## Ni5B16 (Pmma)
DFT-r2SCAN results
bulk modulus: 253 GPa

## C7H4N4O3Zn (P2_1/c)
r2SCAN+rVV10 results
field gradient Vzz (Zn): 5.95 ×10²¹ V/m²
field gradient's asymmetry (Zn): 0.76
quadrupole coupling size (Zn): 17.5 MHz
highest NQR line (Zn): 4.82 MHz

## Cs2H6TeO6Cl2 (P2_1/c)
DFT-r2SCAN results
elastic constant (C11): 28.7 GPa
elastic constant (C12): 14.3 GPa
elastic constant (C13): 12.9 GPa
elastic constant (C22): 35.8 GPa
elastic constant (C23): 10.2 GPa
elastic constant (C33): 31.6 GPa

## Zn2Co2Ge (P4/mbm)
DFT-r2SCAN results
largest spin moment within a sphere: 1.10 μB
best other order less best altermagnet: -45 meV per magnetic atom

## GaZnZr (P6_3/mmc)
DFT-r2SCAN results
remark: metallic, and in good metals electrons carry most of the heat
bulk over shear modulus: 1.43
longitudinal sound speed: 5.64 km/s
transverse sound speed: 3.39 km/s
mean sound speed: 3.75 km/s
Debye temperature: 434 K
minimum lattice thermal conductivity: 1.0 W/(m K)

## TiPd5Al4 (P4/mmm)
DFT-r2SCAN results
nearest neighbours (Pd–Al): 2.59 Å
nearest neighbours (Ti–Pd): 2.82 Å

## Sr2PO4I (P2_1/c)
DFT-r2SCAN results
bulk modulus: 33 GPa

## ferroelectric RbH2PO4 (Fdd2)
DFT-r2SCAN results
electron density of states mass: 0.50 m_e
effective density of conduction states at 300 K: 8.9e+18 per cm³
distance to the next conduction band: 2.08 eV
hole mass: 12 m_e
hole density of states mass: 14 m_e
effective density of valence states at 300 K: 1.3e+21 per cm³

## double perovskite WNiBa2O6
r2SCAN+U results
mean Bader basin volume (Ba): 20.8 Å³
mean Bader basin volume (Ni): 8.9 Å³
mean Bader basin volume (W): 8.4 Å³
mean Bader basin volume (O): 12.2 Å³

## In3PtSc8 (P6_3mc)
DFT-r2SCAN results
states at Fermi level with spin-orbit coupling: 0.43 per eV per atom

## TaRbCl6 (R-3m)
r2SCAN+rVV10 shifted to the HSE06 gap results
refractive index at long wavelengths: 1.91
electronic permittivity: 3.66
refractive index at 589 nm: 1.99
birefringence at long wavelengths: 0.002
birefringence at 589 nm: 0.002
Abbe number: 16

## AlHg2CsSe4 (I222)
r2SCAN+rVV10 results
formation energy: -0.79 eV/atom